First-principles data

Formula  Symmetry  System  experiment  Theory  Result
LaY2NC2  P-3m1  +2% biaxial strain in the (0001) plane  -  r2SCAN  lowest zone-center optical phonon frequency (negative if imaginary) 100.1 cm^-1
magnesium gallium germanide Mg2GaGe  Amm2  -  -  PET-MAD-S 1.6 (machine-learned potential)  lowest zone-center optical phonon frequency (negative if imaginary) 105.8 cm^-1
yttrium scandium indium nitride YSc3In2N6  P3m1  -  -  HSE06  lowest zone-center optical phonon frequency (negative if imaginary) 78.81 cm^-1
Li-Zn-Ga-Pb compound LiZn2GaPb  I-4m2  same cell size and shape as LiZn2GaAl  -  PET-MAD-S 1.6 (machine-learned potential)  lowest zone-center optical phonon frequency (negative if imaginary) 49.54 cm^-1
YAgS2  P-421m  -  -  r2SCAN  lowest zone-center optical phonon frequency (negative if imaginary) 37.84 cm^-1; directionally averaged lattice thermal conductivity κL at 300 K 2.087 W/m·K; lattice thermal conductivity perpendicular to the c axis at 300 K 2.064 W/m·K; κph ∥ c at 300 K 2.133 W/m·K; direction-averaged lattice contribution to the thermal conductivity at 300 K with every element isotopically pure 2.091 W/m·K
Al4Ga4P3As5  Cm  -  -  PBEsol  lowest zone-center optical phonon frequency (negative if imaginary) 58.83 cm^-1
titanium digermanide  P6_222  -  -  SevenNet-0 (machine-learned potential)  lowest zone-center optical phonon frequency (negative if imaginary) 73.53 cm^-1
VCs2I3F  Immm  +3% strain applied along the [010] axis  -  PBEsol  lowest zone-center optical phonon frequency (negative if imaginary) 24.96 cm^-1
CrB-type YGe  -  ε_biax = -0.8% in the (001) plane  -  PET-OMAD-S (machine-learned potential)  lowest zone-center optical phonon frequency (negative if imaginary) 103.5 cm^-1
lithium thioindate  R3m  -  LiInS2 (Pna21): thermal conductivity = 0.076 W/(cm K)  r2SCAN  lowest zone-center optical phonon frequency (negative if imaginary) 60.25 cm^-1; directionally averaged lattice thermal conductivity κL at 300 K 12.07 W/m·K; lattice thermal conductivity perpendicular to the c axis at 300 K 15.82 W/m·K; direction-averaged lattice contribution to the thermal conductivity at 300 K with every element isotopically pure 12.22 W/m·K
B20 AlPt  P2_13  -  -  HSE06  lowest zone-center optical phonon frequency (negative if imaginary) 96.12 cm^-1
InAl3P2Sb2  Cm  -2% biaxial strain in the (001) plane  -  PBEsol  lowest zone-center optical phonon frequency (negative if imaginary) 43.87 cm^-1